Computed values

GGA-PBEsol run on cubic PbF₂, +3% (111) biaxial strain finished: lowest optical phonon frequency at Γ (imaginary shown as negative) = 78.23 1/cm, average ε∞ = 3.376, directionally averaged long-wavelength refractive index = 1.837, ne − no = 0.008 [measured: unstrained PbF2 (cubic, Fm-3m): refractive index = 1.73 (at 2000 nm); unstrained PbF2 (fluorite, Fm-3m): electronic permittivity = 2.9 (approximate value)]
GFN1-xTB (tight binding) run on MoNbS3Se (Pm) finished: lowest optical phonon frequency at Γ (imaginary shown as negative) = 108.9 1/cm
SevenNet-0 (machine-learned potential) run on ZrTi₂ (P6/mmm), +0.5% (0001) biaxial strain finished: lowest optical phonon frequency at Γ (imaginary shown as negative) = -57.12 1/cm
GGA-PBEsol run on B11 TiAg (P4/nmm), uniaxial strain ∥ [100]: +1.5% finished: lowest optical phonon frequency at Γ (imaginary shown as negative) = 98.53 1/cm
GGA-PBEsol run on NbP (I4₁md), uniaxial strain ∥ [110]: -3%, transverse dimensions constant finished: lowest optical phonon frequency at Γ (imaginary shown as negative) = 191.1 1/cm
PBE+D3(BJ) run on AlBNSb (P6̄m2) finished: lowest optical phonon frequency at Γ (imaginary shown as negative) = -235.6 1/cm
GGA-PBE run on HfGeO₄ (P4̄m2) (remark: doubtful) finished: lowest optical phonon frequency at Γ (imaginary shown as negative) = 30.59 1/cm, average ε∞ = 5.879, directionally averaged long-wavelength refractive index = 2.425
GGA-PBE run on tetragonal PbTiO3 (P4mm), at 4 GPa finished: lowest optical phonon frequency at Γ (imaginary shown as negative) = 88.81 1/cm, average ε∞ = 7.136, directionally averaged long-wavelength refractive index = 2.671, ne − no = -0.110 [measured: PbTiO3 (P4mm) at ambient pressure: electronic permittivity = 7 (300 K), refractive index = 2.6977 (at 589 nm)]